Relaxed structures from a DFT study of the reaction SiH2Cl* → SiH2* + Cl* (decomposition of an adsorbed fragment; the group's Cl moves to a surface Ge atom that is three or more bonds from its site, and its Si atom bonds to a surface Ge atom that is two bonds from its site) at the two atoms of one dimer (Ge-SiH2Cl and Ge-Cl) on otherwise clean Ge(001)-2×1, strained by +1.5% in its plane

They can include metastable forms and reference structures, such as a clean host or a free molecule. Learned potentials proposed many of the starting structures, and made any amorphous part.

A slab (Cl2Ge112H34Si), relaxed in r2SCAN+rVV10 with the first 64 atoms held:
149
Lattice="16.241 0 0 0 16.241 0 0 0 25" pbc="T T F"
H 2.03 0.848 6
H 6.09 0.848 6
H 10.151 0.848 6
H 14.211 0.848 6
H 2.03 3.212 6
H 6.09 3.212 6
H 10.151 3.212 6
H 14.211 3.212 6
H 2.03 4.908 6
H 6.09 4.908 6
H 10.151 4.908 6
H 14.211 4.908 6
H 2.03 7.272 6
H 6.09 7.272 6
H 10.151 7.272 6
H 14.211 7.272 6
H 2.03 8.969 6
H 6.09 8.969 6
H 10.151 8.969 6
H 14.211 8.969 6
H 2.03 11.333 6
H 6.09 11.333 6
H 10.151 11.333 6
H 14.211 11.333 6
H 2.03 13.029 6
H 6.09 13.029 6
H 10.151 13.029 6
H 14.211 13.029 6
H 2.03 15.393 6
H 6.09 15.393 6
H 10.151 15.393 6
H 14.211 15.393 6
Ge 2.03 2.03 6.987
Ge 6.09 2.03 6.987
Ge 10.151 2.03 6.987
Ge 14.211 2.03 6.987
Ge 2.03 6.09 6.987
Ge 6.09 6.09 6.987
Ge 10.151 6.09 6.987
Ge 14.211 6.09 6.987
Ge 2.03 10.151 6.987
Ge 6.09 10.151 6.987
Ge 10.151 10.151 6.987
Ge 14.211 10.151 6.987
Ge 2.03 14.211 6.987
Ge 6.09 14.211 6.987
Ge 10.151 14.211 6.987
Ge 14.211 14.211 6.987
Ge 0 2.03 8.387
Ge 4.06 2.03 8.387
Ge 8.12 2.03 8.387
Ge 12.181 2.03 8.387
Ge 0 6.09 8.387
Ge 4.06 6.09 8.387
Ge 8.12 6.09 8.387
Ge 12.181 6.09 8.387
Ge 0 10.151 8.387
Ge 4.06 10.151 8.387
Ge 8.12 10.151 8.387
Ge 12.181 10.151 8.387
Ge 0 14.211 8.387
Ge 4.06 14.211 8.387
Ge 8.12 14.211 8.387
Ge 12.181 14.211 8.387
Ge 16.178 -0.001 9.778
Ge 4.124 4.063 9.788
Ge 8.096 4.062 9.787
Ge 12.207 4.068 9.801
Ge 16.217 4.062 9.79
Ge 4.07 8.113 9.772
Ge 8.076 8.115 9.776
Ge 12.224 8.105 9.759
Ge 16.193 8.118 9.772
Ge 4.114 12.19 9.766
Ge 8.101 12.188 9.772
Ge 12.254 12.196 9.761
Ge 16.235 12.184 9.781
Ge 4.085 16.236 9.796
Ge 8.068 16.238 9.795
Ge 12.173 16.233 9.801
Ge 10.168 8.077 11.047
Ge 10.193 12.227 11.037
Ge 1.995 0.002 11.081
Ge 2.06 4.061 11.085
Ge 10.141 4.082 11.13
Ge 2.001 8.12 11.083
Ge 2.069 12.183 11.083
Ge 10.11 16.219 11.147
Ge 6.059 8.102 11.243
Ge 6.1 12.208 11.249
Ge 6.12 4.06 11.299
Ge 14.215 4.068 11.283
Ge 14.203 8.114 11.257
Ge 14.241 12.187 11.261
Ge 6.077 16.228 11.305
Ge 14.177 16.239 11.271
Ge 10.251 10.159 12.262
Ge 2.026 2.03 12.457
Ge 10.09 2.04 12.476
Ge 2.021 6.091 12.459
Ge 10.098 6.117 12.512
Ge 2.05 10.15 12.455
Ge 2.023 14.214 12.455
Ge 10.068 14.165 12.532
Ge 6.061 10.152 12.621
Ge 6.088 2.021 12.75
Ge 14.217 2.027 12.721
Ge 6.079 6.111 12.747
Ge 14.209 6.1 12.733
Ge 14.257 10.151 12.686
Ge 14.217 14.208 12.723
Ge 6.104 14.192 12.777
Ge 8.289 10.153 13.643
Ge 12.1 10.182 13.899
Ge 0.094 1.907 14.049
Ge 12.076 2.08 14.017
Ge 3.953 5.965 14.048
Ge 12.057 6.081 14.021
Ge 0.114 10.025 14.039
Ge 3.993 10.274 14.04
Ge 3.954 14.084 14.045
Ge 12.08 14.143 14.039
Ge 8.211 1.906 14.067
Ge 3.955 2.155 14.051
Ge 0.091 6.224 14.054
Ge 8.184 6.195 14.121
Ge 0.095 14.336 14.051
Ge 8.203 14.21 14.191
Ge 0.99 4.065 14.818
Ge 3.073 8.126 14.813
Ge 1.001 12.18 14.815
Ge 3.058 16.239 14.822
Ge 11.081 16.229 14.847
Ge 11.365 8.186 15.13
Ge 8.836 4.043 15.204
Ge 8.859 8.378 15.249
Ge 8.835 11.947 15.24
Ge 11.357 12.102 15.243
Ge 11.378 4.076 15.307
Ge 0.654 0.001 15.639
Ge 3.393 4.061 15.641
Ge 0.666 8.13 15.642
Ge 3.405 12.177 15.63
Ge 8.714 16.23 15.669
Si 8.216 10.159 16.819
H 6.725 10.134 16.871
Cl 12.13 8.299 17.184
Cl 8.108 4.027 17.27
H 8.747 10.153 18.21

A slab (Cl2Ge112H36Si), relaxed in r2SCAN+rVV10 with the first 64 atoms held:
151
Lattice="16.241 0 0 0 16.241 0 0 0 25" pbc="T T F"
H 2.03 0.848 6
H 6.09 0.848 6
H 10.151 0.848 6
H 14.211 0.848 6
H 2.03 3.212 6
H 6.09 3.212 6
H 10.151 3.212 6
H 14.211 3.212 6
H 2.03 4.908 6
H 6.09 4.908 6
H 10.151 4.908 6
H 14.211 4.908 6
H 2.03 7.272 6
H 6.09 7.272 6
H 10.151 7.272 6
H 14.211 7.272 6
H 2.03 8.969 6
H 6.09 8.969 6
H 10.151 8.969 6
H 14.211 8.969 6
H 2.03 11.333 6
H 6.09 11.333 6
H 10.151 11.333 6
H 14.211 11.333 6
H 2.03 13.029 6
H 6.09 13.029 6
H 10.151 13.029 6
H 14.211 13.029 6
H 2.03 15.393 6
H 6.09 15.393 6
H 10.151 15.393 6
H 14.211 15.393 6
Ge 2.03 2.03 6.987
Ge 6.09 2.03 6.987
Ge 10.151 2.03 6.987
Ge 14.211 2.03 6.987
Ge 2.03 6.09 6.987
Ge 6.09 6.09 6.987
Ge 10.151 6.09 6.987
Ge 14.211 6.09 6.987
Ge 2.03 10.151 6.987
Ge 6.09 10.151 6.987
Ge 10.151 10.151 6.987
Ge 14.211 10.151 6.987
Ge 2.03 14.211 6.987
Ge 6.09 14.211 6.987
Ge 10.151 14.211 6.987
Ge 14.211 14.211 6.987
Ge 0 2.03 8.387
Ge 4.06 2.03 8.387
Ge 8.12 2.03 8.387
Ge 12.181 2.03 8.387
Ge 0 6.09 8.387
Ge 4.06 6.09 8.387
Ge 8.12 6.09 8.387
Ge 12.181 6.09 8.387
Ge 0 10.151 8.387
Ge 4.06 10.151 8.387
Ge 8.12 10.151 8.387
Ge 12.181 10.151 8.387
Ge 0 14.211 8.387
Ge 4.06 14.211 8.387
Ge 8.12 14.211 8.387
Ge 12.181 14.211 8.387
Ge 4.079 0.004 9.8
Ge 8.059 0.003 9.791
Ge 12.176 0.005 9.801
Ge 16.174 0 9.783
Ge 4.109 4.05 9.768
Ge 12.249 4.045 9.757
Ge 8.098 4.053 9.769
Ge 16.233 4.054 9.776
Ge 4.076 8.128 9.773
Ge 8.071 8.125 9.774
Ge 12.222 8.139 9.761
Ge 16.202 8.125 9.776
Ge 4.119 12.178 9.789
Ge 8.101 12.181 9.79
Ge 12.214 12.174 9.799
Ge 16.214 12.183 9.787
Ge 10.19 4.021 11.032
Ge 10.154 8.163 11.039
Ge 1.989 0 11.091
Ge 10.099 0.024 11.13
Ge 2.059 4.061 11.082
Ge 2.013 8.121 11.087
Ge 2.05 12.182 11.082
Ge 10.151 12.16 11.131
Ge 6.099 4.035 11.248
Ge 6.076 0.014 11.309
Ge 14.241 4.048 11.251
Ge 6.064 8.134 11.254
Ge 14.207 8.137 11.259
Ge 6.122 12.176 11.295
Ge 14.219 12.179 11.285
Ge 14.176 16.238 11.284
Ge 10.258 6.091 12.261
Ge 2.087 6.083 12.44
Ge 2.055 10.159 12.439
Ge 2.027 2.034 12.461
Ge 10.083 2.066 12.505
Ge 10.127 10.121 12.516
Ge 2.028 14.208 12.464
Ge 10.131 14.213 12.479
Ge 6.059 6.078 12.634
Ge 14.212 2.036 12.727
Ge 14.243 6.087 12.668
Ge 14.172 10.151 12.742
Ge 6.086 14.211 12.744
Ge 14.2 14.209 12.742
Ge 6.112 2.051 12.777
Ge 6.071 10.139 12.753
Ge 8.299 6.071 13.641
Ge 12.093 6.073 13.897
Ge 12.064 2.083 14.021
Ge 3.974 5.971 14.029
Ge 0.123 6.11 13.983
Ge 0.096 10.123 13.996
Ge 3.93 10.273 14.032
Ge 0.095 1.892 14.059
Ge 3.961 2.161 14.051
Ge 8.174 10.026 14.144
Ge 12.032 10.245 14.073
Ge 3.96 14.084 14.06
Ge 12.072 14.072 14.067
Ge 0.092 14.343 14.057
Ge 8.208 14.34 14.076
Ge 8.227 2.031 14.17
Ge 3.064 0.003 14.824
Ge 1.064 4.01 14.843
Ge 1.049 12.226 14.844
Ge 11.121 16.21 14.841
Ge 9.149 12.191 14.881
Ge 3.365 8.119 15.123
Ge 11.4 8.085 15.129
Ge 11.36 4.136 15.212
Ge 8.86 4.283 15.24
Ge 8.898 7.838 15.245
Ge 0.849 8.115 15.227
Ge 3.455 4.075 15.644
Ge 0.661 16.237 15.644
Ge 8.752 0.023 15.663
Ge 3.436 12.17 15.651
Ge 11.543 12.164 15.657
H 11.935 4.169 16.637
H 0.333 8.103 16.673
Si 8.231 6.07 16.822
H 6.742 6.089 16.86
Cl 12.143 7.925 17.193
Cl 4.054 8.131 17.21
H 8.76 6.071 18.213

A slab (Cl2Ge112H34Si), relaxed in r2SCAN+rVV10 with the first 64 atoms held:
149
Lattice="16.241 0 0 0 16.241 0 0 0 25" pbc="T T F"
H 2.03 0.848 6
H 6.09 0.848 6
H 10.151 0.848 6
H 14.211 0.848 6
H 2.03 3.212 6
H 6.09 3.212 6
H 10.151 3.212 6
H 14.211 3.212 6
H 2.03 4.908 6
H 6.09 4.908 6
H 10.151 4.908 6
H 14.211 4.908 6
H 2.03 7.272 6
H 6.09 7.272 6
H 10.151 7.272 6
H 14.211 7.272 6
H 2.03 8.969 6
H 6.09 8.969 6
H 10.151 8.969 6
H 14.211 8.969 6
H 2.03 11.333 6
H 6.09 11.333 6
H 10.151 11.333 6
H 14.211 11.333 6
H 2.03 13.029 6
H 6.09 13.029 6
H 10.151 13.029 6
H 14.211 13.029 6
H 2.03 15.393 6
H 6.09 15.393 6
H 10.151 15.393 6
H 14.211 15.393 6
Ge 2.03 2.03 6.987
Ge 6.09 2.03 6.987
Ge 10.151 2.03 6.987
Ge 14.211 2.03 6.987
Ge 2.03 6.09 6.987
Ge 6.09 6.09 6.987
Ge 10.151 6.09 6.987
Ge 14.211 6.09 6.987
Ge 2.03 10.151 6.987
Ge 6.09 10.151 6.987
Ge 10.151 10.151 6.987
Ge 14.211 10.151 6.987
Ge 2.03 14.211 6.987
Ge 6.09 14.211 6.987
Ge 10.151 14.211 6.987
Ge 14.211 14.211 6.987
Ge 0 2.03 8.387
Ge 4.06 2.03 8.387
Ge 8.12 2.03 8.387
Ge 12.181 2.03 8.387
Ge 0 6.09 8.387
Ge 4.06 6.09 8.387
Ge 8.12 6.09 8.387
Ge 12.181 6.09 8.387
Ge 0 10.151 8.387
Ge 4.06 10.151 8.387
Ge 8.12 10.151 8.387
Ge 12.181 10.151 8.387
Ge 0 14.211 8.387
Ge 4.06 14.211 8.387
Ge 8.12 14.211 8.387
Ge 12.181 14.211 8.387
Ge 4.082 0.003 9.799
Ge 8.062 0.005 9.792
Ge 12.173 0.007 9.803
Ge 16.175 0 9.781
Ge 12.249 4.044 9.759
Ge 4.109 4.051 9.769
Ge 8.1 4.053 9.769
Ge 16.233 4.055 9.777
Ge 4.075 8.129 9.771
Ge 8.071 8.124 9.774
Ge 12.221 8.138 9.761
Ge 16.201 8.125 9.777
Ge 4.119 12.177 9.79
Ge 8.101 12.181 9.787
Ge 12.212 12.173 9.798
Ge 16.215 12.182 9.788
Ge 10.191 4.017 11.036
Ge 10.156 8.165 11.043
Ge 1.991 -0.001 11.086
Ge 10.101 0.028 11.14
Ge 2.057 4.063 11.087
Ge 2.013 8.121 11.088
Ge 2.049 12.181 11.088
Ge 10.149 12.164 11.128
Ge 6.102 4.032 11.246
Ge 6.078 0.013 11.308
Ge 14.241 4.046 11.252
Ge 6.062 8.137 11.251
Ge 14.205 8.137 11.259
Ge 6.125 12.178 11.293
Ge 14.219 12.181 11.283
Ge 14.176 16.236 11.28
Ge 10.254 6.085 12.264
Ge 2.026 2.031 12.457
Ge 10.074 2.078 12.526
Ge 2.097 6.092 12.451
Ge 2.065 10.15 12.45
Ge 10.128 10.126 12.514
Ge 2.028 14.212 12.463
Ge 10.138 14.211 12.48
Ge 6.06 6.079 12.626
Ge 14.218 2.033 12.725
Ge 14.238 6.087 12.667
Ge 6.079 10.142 12.75
Ge 14.165 10.152 12.738
Ge 6.092 14.211 12.744
Ge 14.2 14.21 12.74
Ge 6.111 2.049 12.777
Ge 8.291 6.078 13.639
Ge 12.1 6.06 13.91
Ge 12.081 2.083 14.032
Ge 3.96 2.161 14.046
Ge 3.99 5.966 14.032
Ge 0.111 6.121 13.989
Ge 0.083 10.113 14.001
Ge 3.946 10.275 14.036
Ge 0.097 1.89 14.056
Ge 8.18 10.028 14.142
Ge 12.03 10.246 14.071
Ge 3.962 14.085 14.055
Ge 12.074 14.069 14.067
Ge 0.09 14.346 14.054
Ge 8.213 14.344 14.076
Ge 8.214 2.031 14.186
Ge 3.065 0.003 14.82
Ge 1.056 4.013 14.828
Ge 1.041 12.221 14.83
Ge 11.133 16.209 14.839
Ge 9.153 12.194 14.881
Ge 3.39 8.118 15.12
Ge 11.401 8.084 15.124
Ge 8.847 4.289 15.24
Ge 8.898 7.841 15.244
Ge 11.369 4.128 15.251
Ge 0.845 8.115 15.263
Ge 3.449 4.071 15.638
Ge 3.43 12.172 15.644
Ge 0.662 16.237 15.642
Ge 8.763 0.021 15.666
Ge 11.546 12.164 15.659
Si 8.219 6.078 16.819
H 6.73 6.108 16.852
Cl 12.135 7.941 17.191
Cl 4.106 8.13 17.197
H 8.744 6.081 18.212

A slab (Cl2Ge112H34Si), relaxed in r2SCAN+rVV10 with the first 64 atoms held:
149
Lattice="16.241 0 0 0 16.241 0 0 0 25" pbc="T T F"
H 2.03 0.848 6
H 6.09 0.848 6
H 10.151 0.848 6
H 14.211 0.848 6
H 2.03 3.212 6
H 6.09 3.212 6
H 10.151 3.212 6
H 14.211 3.212 6
H 2.03 4.908 6
H 6.09 4.908 6
H 10.151 4.908 6
H 14.211 4.908 6
H 2.03 7.272 6
H 6.09 7.272 6
H 10.151 7.272 6
H 14.211 7.272 6
H 2.03 8.969 6
H 6.09 8.969 6
H 10.151 8.969 6
H 14.211 8.969 6
H 2.03 11.333 6
H 6.09 11.333 6
H 10.151 11.333 6
H 14.211 11.333 6
H 2.03 13.029 6
H 6.09 13.029 6
H 10.151 13.029 6
H 14.211 13.029 6
H 2.03 15.393 6
H 6.09 15.393 6
H 10.151 15.393 6
H 14.211 15.393 6
Ge 2.03 2.03 6.987
Ge 6.09 2.03 6.987
Ge 10.151 2.03 6.987
Ge 14.211 2.03 6.987
Ge 2.03 6.09 6.987
Ge 6.09 6.09 6.987
Ge 10.151 6.09 6.987
Ge 14.211 6.09 6.987
Ge 2.03 10.151 6.987
Ge 6.09 10.151 6.987
Ge 10.151 10.151 6.987
Ge 14.211 10.151 6.987
Ge 2.03 14.211 6.987
Ge 6.09 14.211 6.987
Ge 10.151 14.211 6.987
Ge 14.211 14.211 6.987
Ge 0 2.03 8.387
Ge 4.06 2.03 8.387
Ge 8.12 2.03 8.387
Ge 12.181 2.03 8.387
Ge 0 6.09 8.387
Ge 4.06 6.09 8.387
Ge 8.12 6.09 8.387
Ge 12.181 6.09 8.387
Ge 0 10.151 8.387
Ge 4.06 10.151 8.387
Ge 8.12 10.151 8.387
Ge 12.181 10.151 8.387
Ge 0 14.211 8.387
Ge 4.06 14.211 8.387
Ge 8.12 14.211 8.387
Ge 12.181 14.211 8.387
Ge 4.079 0.006 9.794
Ge 8.064 0.004 9.787
Ge 12.194 0.01 9.792
Ge 16.178 0.002 9.779
Ge 8.088 4.043 9.781
Ge 12.255 4.03 9.782
Ge 4.1 4.055 9.758
Ge 16.231 4.061 9.776
Ge 4.073 8.129 9.78
Ge 8.085 8.125 9.783
Ge 12.233 8.136 9.759
Ge 16.187 8.124 9.777
Ge 4.114 12.176 9.78
Ge 8.093 12.182 9.786
Ge 12.213 12.176 9.805
Ge 16.216 12.179 9.787
Ge 10.178 8.167 11.04
Ge 1.994 -0.001 11.083
Ge 10.119 0.003 11.106
Ge 10.176 4.029 11.064
Ge 2.061 4.067 11.082
Ge 1.998 8.123 11.086
Ge 10.138 12.122 11.124
Ge 2.057 12.179 11.082
Ge 6.08 4.062 11.238
Ge 6.08 0.017 11.297
Ge 14.185 0.005 11.283
Ge 14.253 4.077 11.27
Ge 6.069 8.146 11.252
Ge 14.2 8.137 11.272
Ge 6.107 12.167 11.278
Ge 14.225 12.166 11.284
Ge 10.281 6.099 12.28
Ge 2.019 2.034 12.446
Ge 10.147 14.207 12.444
Ge 2.048 6.093 12.463
Ge 10.132 10.109 12.523
Ge 2.02 10.153 12.461
Ge 2.024 14.21 12.456
Ge 10.09 1.983 12.579
Ge 6.07 6.099 12.639
Ge 6.055 2.073 12.746
Ge 14.231 2.051 12.72
Ge 14.22 6.106 12.71
Ge 6.051 14.207 12.711
Ge 14.212 14.207 12.717
Ge 6.092 10.144 12.757
Ge 14.17 10.147 12.754
Ge 8.312 6.135 13.641
Ge 0.103 1.919 14.044
Ge 3.932 2.174 14.049
Ge 3.992 5.975 14.047
Ge 12.076 6.013 13.961
Ge 0.098 6.226 14.036
Ge 0.077 10.021 14.046
Ge 3.956 10.283 14.047
Ge 12.081 14.044 14.02
Ge 8.19 14.161 13.989
Ge 0.09 14.328 14.04
Ge 12.123 2.272 14.06
Ge 8.213 10.097 14.112
Ge 12.035 10.275 14.075
Ge 3.948 14.081 14.055
Ge 8.105 2.318 14.21
Ge 3.057 0.004 14.81
Ge 8.97 0.101 14.812
Ge 11.457 0.051 14.809
Ge 0.997 4.08 14.818
Ge 3.069 8.126 14.812
Ge 0.985 12.171 14.817
Ge 11.411 8.098 15.103
Ge 8.897 7.921 15.239
Ge 9.042 4.443 15.28
Ge 9.057 12.167 15.269
Ge 0.655 0 15.622
Ge 3.402 4.078 15.642
Ge 11.584 4.19 15.619
Ge 0.665 8.12 15.634
Ge 3.39 12.178 15.648
Ge 11.608 12.188 15.706
H 6.692 6.166 16.754
Si 8.183 6.174 16.812
Cl 12.123 7.967 17.182
Cl 8.047 12.273 17.223
H 8.609 6.214 18.238

A slab (Cl2Ge112H34Si), relaxed in r2SCAN+rVV10 with the first 64 atoms held:
149
Lattice="16.241 0 0 0 16.241 0 0 0 25" pbc="T T F"
H 2.03 0.848 6
H 6.09 0.848 6
H 10.151 0.848 6
H 14.211 0.848 6
H 2.03 3.212 6
H 6.09 3.212 6
H 10.151 3.212 6
H 14.211 3.212 6
H 2.03 4.908 6
H 6.09 4.908 6
H 10.151 4.908 6
H 14.211 4.908 6
H 2.03 7.272 6
H 6.09 7.272 6
H 10.151 7.272 6
H 14.211 7.272 6
H 2.03 8.969 6
H 6.09 8.969 6
H 10.151 8.969 6
H 14.211 8.969 6
H 2.03 11.333 6
H 6.09 11.333 6
H 10.151 11.333 6
H 14.211 11.333 6
H 2.03 13.029 6
H 6.09 13.029 6
H 10.151 13.029 6
H 14.211 13.029 6
H 2.03 15.393 6
H 6.09 15.393 6
H 10.151 15.393 6
H 14.211 15.393 6
Ge 2.03 2.03 6.987
Ge 6.09 2.03 6.987
Ge 10.151 2.03 6.987
Ge 14.211 2.03 6.987
Ge 2.03 6.09 6.987
Ge 6.09 6.09 6.987
Ge 10.151 6.09 6.987
Ge 14.211 6.09 6.987
Ge 2.03 10.151 6.987
Ge 6.09 10.151 6.987
Ge 10.151 10.151 6.987
Ge 14.211 10.151 6.987
Ge 2.03 14.211 6.987
Ge 6.09 14.211 6.987
Ge 10.151 14.211 6.987
Ge 14.211 14.211 6.987
Ge 0 2.03 8.387
Ge 4.06 2.03 8.387
Ge 8.12 2.03 8.387
Ge 12.181 2.03 8.387
Ge 0 6.09 8.387
Ge 4.06 6.09 8.387
Ge 8.12 6.09 8.387
Ge 12.181 6.09 8.387
Ge 0 10.151 8.387
Ge 4.06 10.151 8.387
Ge 8.12 10.151 8.387
Ge 12.181 10.151 8.387
Ge 0 14.211 8.387
Ge 4.06 14.211 8.387
Ge 8.12 14.211 8.387
Ge 12.181 14.211 8.387
Ge 16.189 0.002 9.774
Ge 4.111 4.064 9.79
Ge 8.096 4.061 9.795
Ge 12.225 4.068 9.804
Ge 16.221 4.06 9.789
Ge 4.056 8.112 9.776
Ge 8.06 8.12 9.779
Ge 12.23 8.103 9.766
Ge 16.204 8.116 9.775
Ge 0.002 12.188 9.773
Ge 4.096 12.191 9.767
Ge 8.076 12.187 9.763
Ge 12.259 12.195 9.758
Ge 4.082 16.238 9.789
Ge 8.065 16.231 9.799
Ge 12.193 16.233 9.8
Ge 10.155 8.057 11.035
Ge 10.177 12.209 11.003
Ge 2.002 0.006 11.082
Ge 2.05 4.073 11.097
Ge 10.156 4.074 11.126
Ge 1.999 8.118 11.105
Ge 2.056 12.173 11.098
Ge 10.122 16.215 11.138
Ge 6.082 12.201 11.249
Ge 14.193 0.02 11.275
Ge 6.114 4.074 11.299
Ge 14.231 4.077 11.293
Ge 6.046 8.103 11.251
Ge 14.213 8.096 11.263
Ge 14.251 12.184 11.251
Ge 6.072 16.236 11.303
Ge 10.216 10.152 12.25
Ge 2.024 14.219 12.446
Ge 2.024 2.03 12.45
Ge 10.134 2.027 12.493
Ge 2.045 6.086 12.474
Ge 10.129 6.107 12.526
Ge 2.073 10.155 12.467
Ge 10.055 14.129 12.512
Ge 6.001 10.153 12.634
Ge 6.064 2.038 12.742
Ge 14.235 2.041 12.742
Ge 14.328 10.15 12.669
Ge 14.277 14.214 12.697
Ge 6.035 6.111 12.763
Ge 14.23 6.097 12.768
Ge 6.068 14.197 12.761
Ge 8.242 10.155 13.633
Ge 12.15 10.121 13.85
Ge 12.136 14.266 14.013
Ge 0.118 1.921 14.062
Ge 8.191 1.92 14.067
Ge 3.942 2.172 14.059
Ge 12.101 2.213 14.066
Ge 3.912 6.023 14.064
Ge 12.059 6.006 14.055
Ge 8.154 6.212 14.133
Ge 0.122 6.256 14.083
Ge 0.154 9.993 14.073
Ge 3.945 10.222 14.057
Ge 3.937 14.079 14.051
Ge 0.127 14.336 14.067
Ge 8.174 14.252 14.155
Ge 3.059 0.005 14.821
Ge 11.075 0.109 14.821
Ge 1.021 4.09 14.808
Ge 1.03 12.163 14.8
Ge 11.207 12.155 14.791
Ge 9.144 4.063 14.886
Ge 11.377 8.153 15.122
Ge 3.224 8.127 15.194
Ge 8.884 8.399 15.228
Ge 8.748 11.98 15.222
Ge 0.66 0.011 15.649
Ge 3.404 4.09 15.628
Ge 3.416 12.159 15.616
Ge 11.539 4.107 15.658
Ge 0.675 8.126 15.73
Ge 8.721 16.238 15.661
Si 8.29 10.153 16.832
H 6.806 10.172 16.944
Cl 4.237 8.123 17.165
Cl 12.108 8.366 17.181
H 8.9 10.192 18.189

A slab (Cl2Ge112H34Si), relaxed in r2SCAN+rVV10 with the first 64 atoms held:
149
Lattice="16.241 0 0 0 16.241 0 0 0 25" pbc="T T F"
H 2.03 0.848 6
H 6.09 0.848 6
H 10.151 0.848 6
H 14.211 0.848 6
H 2.03 3.212 6
H 6.09 3.212 6
H 10.151 3.212 6
H 14.211 3.212 6
H 2.03 4.908 6
H 6.09 4.908 6
H 10.151 4.908 6
H 14.211 4.908 6
H 2.03 7.272 6
H 6.09 7.272 6
H 10.151 7.272 6
H 14.211 7.272 6
H 2.03 8.969 6
H 6.09 8.969 6
H 10.151 8.969 6
H 14.211 8.969 6
H 2.03 11.333 6
H 6.09 11.333 6
H 10.151 11.333 6
H 14.211 11.333 6
H 2.03 13.029 6
H 6.09 13.029 6
H 10.151 13.029 6
H 14.211 13.029 6
H 2.03 15.393 6
H 6.09 15.393 6
H 10.151 15.393 6
H 14.211 15.393 6
Ge 2.03 2.03 6.987
Ge 6.09 2.03 6.987
Ge 10.151 2.03 6.987
Ge 14.211 2.03 6.987
Ge 2.03 6.09 6.987
Ge 6.09 6.09 6.987
Ge 10.151 6.09 6.987
Ge 14.211 6.09 6.987
Ge 2.03 10.151 6.987
Ge 6.09 10.151 6.987
Ge 10.151 10.151 6.987
Ge 14.211 10.151 6.987
Ge 2.03 14.211 6.987
Ge 6.09 14.211 6.987
Ge 10.151 14.211 6.987
Ge 14.211 14.211 6.987
Ge 0 2.03 8.387
Ge 4.06 2.03 8.387
Ge 8.12 2.03 8.387
Ge 12.181 2.03 8.387
Ge 0 6.09 8.387
Ge 4.06 6.09 8.387
Ge 8.12 6.09 8.387
Ge 12.181 6.09 8.387
Ge 0 10.151 8.387
Ge 4.06 10.151 8.387
Ge 8.12 10.151 8.387
Ge 12.181 10.151 8.387
Ge 0 14.211 8.387
Ge 4.06 14.211 8.387
Ge 8.12 14.211 8.387
Ge 12.181 14.211 8.387
Ge 4.077 0.001 9.788
Ge 8.062 0.001 9.784
Ge 16.174 0.001 9.78
Ge 4.112 4.053 9.767
Ge 8.115 4.061 9.787
Ge 12.231 4.071 9.799
Ge 16.231 4.057 9.778
Ge 4.065 8.12 9.778
Ge 8.069 8.119 9.773
Ge 12.217 8.121 9.778
Ge 16.184 8.121 9.777
Ge 4.109 12.187 9.765
Ge 8.113 12.18 9.783
Ge 12.236 12.172 9.793
Ge 16.232 12.186 9.776
Ge 12.195 16.238 9.788
Ge 1.992 0.004 11.08
Ge 10.122 0.006 11.09
Ge 2.066 4.062 11.083
Ge 10.168 4.063 11.136
Ge 1.994 8.119 11.09
Ge 10.135 8.102 11.068
Ge 2.063 12.182 11.082
Ge 10.172 12.166 11.121
Ge 6.106 4.023 11.239
Ge 6.065 8.116 11.247
Ge 6.105 12.216 11.236
Ge 6.068 0.012 11.284
Ge 14.182 0.007 11.283
Ge 14.248 4.047 11.265
Ge 14.197 8.116 11.282
Ge 14.249 12.196 11.266
Ge 2.03 2.033 12.457
Ge 10.124 2.015 12.482
Ge 2.031 6.089 12.466
Ge 10.206 6.144 12.494
Ge 10.215 10.085 12.467
Ge 2.032 10.154 12.457
Ge 2.03 14.213 12.451
Ge 10.158 14.211 12.473
Ge 6.051 6.056 12.642
Ge 6.037 10.182 12.637
Ge 6.111 2.031 12.749
Ge 14.194 2.032 12.738
Ge 14.232 6.065 12.707
Ge 14.252 10.175 12.7
Ge 6.086 14.219 12.724
Ge 14.215 14.216 12.73
Ge 8.158 5.99 13.935
Ge 8.146 10.2 13.936
Ge 0.091 1.908 14.041
Ge 3.971 2.161 14.041
Ge 3.987 5.943 14.033
Ge 12.121 5.929 14.023
Ge 3.976 10.288 14.031
Ge 12.13 10.266 14.002
Ge 3.961 14.093 14.039
Ge 0.101 14.337 14.046
Ge 8.245 1.953 14.058
Ge 12.07 2.191 14.063
Ge 0.098 6.211 14.053
Ge 0.109 10.022 14.056
Ge 12.089 14.121 14.058
Ge 8.205 14.395 14.056
Ge 3.065 0.01 14.81
Ge 11.166 0.037 14.821
Ge 1.001 4.056 14.818
Ge 3.117 8.112 14.765
Ge 1.003 12.182 14.817
Ge 9.183 12.277 14.809
Ge 8.454 8.097 15.096
Ge 9.019 4.024 15.204
Ge 12.086 8.107 15.182
Ge 0.664 0.004 15.628
Ge 8.77 0.043 15.64
Ge 3.412 4.055 15.641
Ge 0.723 8.113 15.627
Ge 3.412 12.187 15.63
Ge 11.565 12.164 15.588
Ge 11.567 4.088 15.692
Cl 13.81 8.14 16.586
Si 10.19 8.114 16.676
Cl 8.006 4.136 17.165
H 10.174 6.892 17.518
H 10.177 9.352 17.498
